Within GGA-PBEsol, Li$_{3}$TaS$_{4}$ in P$\bar{4}$3m (remark: doubtful) is found to have a m$_{e}$* of 1.36 m0.

Within r²SCAN, Ga$_{2}$Al$_{3}$N$_{5}$ in R3m is found to have a m$_{e}$* of 0.26 m0.

Within GGA-PBEsol, Mg$_{5}$S$_{2}$Se$_{3}$ in Imm2 is found to have a m$_{e}$* of 0.21 m0.

Within rSCAN, In$_{4}$Ga$_{2}$P$_{3}$As$_{3}$ in P3m1 is found to have a m$_{e}$* of 0.05 m0.

CsRbLi$_{4}$AsP in Pmm2 was studied in PBEsol+D3(BJ), where its m$_{e}$* equals 0.26 m0.

rhombohedral InGaAl3N5 in #160 was studied in r2SCAN+rVV10, where its m$_{e}$* equals 0.26 m0.

MgHg$_{2}$Se$_{2}$Te in Cm was studied in r²SCAN, where its m$_{e}$* equals 0.06 m0.

SrSiAs$_{2}$ in I$\bar{4}$2d was studied in r²SCAN, where its m$_{e}$* equals 0.39 m0.

NaZn2AlS4 in I-42m was studied in vdW-DF3-opt2, where its m$_{e}$* equals 0.21 m0.

Within r²SCAN, Ti2N2O in Cmc21 is found to have a m$_{e}$* of 0.92 m0.

LiYRhAs in F$\bar{4}$3m was studied in LDA, where its m$_{e}$* equals 0.69 m0.

Within r²SCAN, YAuOSe in P4/nmm is found to have a m$_{e}$* of 0.21 m0.

Within LDA, Cd$_{3}$HgS$_{3}$Se in Amm2 (remark: doubtful: the gap is so narrow that the bands may be inverted) is found to have a m$_{e}$* of 0.03 m0.

Al$_{2}$In$_{2}$PAsSb$_{2}$ in Cm was studied in HSE06, where its m$_{e}$* equals 0.09 m0.

Within GGA-PBEsol, Al$_{4}$Se$_{5}$S in P1 is found to have a m$_{e}$* of 0.20 m0.

AgCuAl$_{2}$Te$_{4}$ in I$\bar{4}$2m was studied in HISS, where its m$_{e}$* equals 0.17 m0.

Cs$_{4}$ZnAsP in R3m was studied in GGA-PBEsol, where its m$_{e}$* equals 0.28 m0.

Al2P2SeS5 in Cm was studied in r2SCAN+D3(BJ) (remark: doubtful), where its m$_{e}$* equals 0.39 m0.

ScGa$_{2}$AlN$_{4}$ in P$\bar{4}$m2 was studied in r²SCAN, where its m$_{e}$* equals 0.30 m0.

Within r2SCAN-L, Cs$_{3}$AuI$_{2}$ in I4/mmm is found to have a m$_{e}$* of 0.60 m0.

Ta$_{2}$NbSe$_{6}$H$_{3}$ in Cm was studied in TASK (remark: doubtful), where its m$_{e}$* equals 1.00 m0.

Within r2SCAN+D3(BJ)-ATM, Rb$_{3}$TaTe$_{2}$Po$_{2}$ in Fmm2 is found to have a m$_{e}$* of 0.88 m0.

Hf3Ge3N8 in R-3m was studied in r2SCAN+D3(BJ), where its m$_{e}$* equals 0.51 m0.

Within vdW-DF2, MgSb$_{2}$F$_{12}$ in P$\bar{1}$ is found to have a m$_{e}$* of 0.84 m0.